Computed values

In3AsSb2 in P-4m2, #115 was studied in optB88-vdW (remark: doubtful: it includes the strain energy of another functional's geometry), where its formation energy equals -0.11 eV/atom. BaCaLa2Cu intermetallic in P4/mmm, #123 was studied in DFT (r2SCAN), where its formation energy equals 0.08 eV/atom. Within hybrid DFT (HSE06), InAl3Sb3As in P3m1, #156 (remark: doubtful: it includes the strain energy of another functional's geometry) is found to have a formation energy of -0.29 eV/atom. Hf4AlP (hafnium aluminum phosphide) in I422, #97 was studied in WC, where its formation energy equals -0.72 eV/atom. RhAsSe in P2_13, #198 was studied in SevenNet-l3i5+D3(BJ) (machine-learned potential), where its formation energy equals -0.63 eV/atom. Within DFT (LDA), Ga5P4As in R3m, #160 is found to have a formation energy of -0.40 eV/atom. Within r2SCAN+SOC, ScCu4Ga intermetallic in Cmmm, #65 is found to have a formation energy of -0.27 eV/atom. Within PET-MAD-S 1.6 (machine-learned potential), Y4Zr4Pb3Sb (yttrium zirconium lead antimonide) in I4mm, #107 is found to have a formation energy of -0.68 eV/atom. Within DFT (PBEsol), Mg2SiTe4 in I-42m is found to have a formation energy of -0.44 eV/atom. Within hybrid DFT (HSE06), BiVO4 (bismuth vanadium oxide) in C2/m, #12 is found to have a formation energy of -1.93 eV/atom. Ca4NPTe in Cmcm, #63 was studied in MACE-MPA-0 (machine-learned potential), where its formation energy equals -1.21 eV/atom. HgSnSeTe in P3m1, #156 was studied in DFT (PBEsol), where its formation energy equals -0.14 eV/atom. BaPtIn5 intermetallic in P4/mmm, #123 was studied in hybrid DFT (HSE06), where its formation energy equals -0.47 eV/atom. W2Nb2GeSi7 in P4mm, #99 was studied in BEEF-vdW, where its formation energy equals -0.33 eV/atom. Zr4N3O in Cmmm was studied in DFT (PBEsol), where its formation energy equals -2.11 eV/atom. Within DFT (PBEsol), CaPb4S5 (calcium lead sulfide) in I4/m, #87 is found to have a formation energy of -0.89 eV/atom. Within DFT (PBEsol), Cd4ZnTe5 (cadmium zinc telluride) in Imm2, #44 is found to have a formation energy of -0.38 eV/atom. Within r2SCAN+D3(BJ), ZrPb2S3Se3 in P3m1, #156 is found to have a formation energy of -0.69 eV/atom. Within DFT (r2SCAN), Cr4Te3Se5 in R3 is found to have a formation energy of -0.46 eV/atom. BeAg2SnTe4 (beryllium silver tin telluride) in I-4, #82 was studied in DFT (r2SCAN), where its formation energy equals -0.24 eV/atom. CsVOCl4 in C2, #5 was studied in DFT (PBEsol), where its formation energy equals -1.69 eV/atom. BAl6Sb6As in R3m, #160 was studied in DFT (r2SCAN), where its formation energy equals -0.14 eV/atom. Within MS-PBEl, SrPdZn4 intermetallic in P-6m2, #187 (remark: doubtful: it includes the strain energy of another functional's geometry) is found to have a formation energy of -0.35 eV/atom. LaPd4Cu intermetallic in Cmmm, #65 was studied in r2SCAN-L (remark: doubtful: it includes the strain energy of another functional's geometry), where its formation energy equals -0.58 eV/atom. YSc2Al3N6 (yttrium scandium aluminum nitride) in P-3m1, #164 was studied in WC (remark: doubtful: it includes the strain energy of another functional's geometry), where its formation energy equals -1.80 eV/atom. Within DFT (PBEsol), Hf3ZnCd2Ga6 intermetallic in C2/m, #12 is found to have a formation energy of -0.34 eV/atom. LiGeF3 in R3m, #160 was studied in DFT (r2SCAN), where its formation energy equals -2.62 eV/atom. Within hybrid DFT (HSE06), GePb2SiC3Sn in P1, #1 is found to have a formation energy of 0.89 eV/atom. Within DFT (r2SCAN), HfMo2VC4 (hafnium molybdenum vanadium carbide) in P4/mmm, #123 is found to have a formation energy of -0.33 eV/atom. WZrSi2 (tungsten zirconium silicide) in P2_1/m, #11 was studied in optPBE-vdW, where its formation energy equals -0.33 eV/atom. Experimentally, MgSiO3 (enstatite, Pbca) has a formation enthalpy of -1547.8 kJ/mol (298 K). MgSiO3 in C2/m was studied in DFT (PBEsol), where its formation energy equals -2.84 eV/atom. Hf4SiP in I422 was studied in hybrid DFT (HSE06) (remark: doubtful: it includes the strain energy of another functional's geometry), where its formation energy equals -0.96 eV/atom.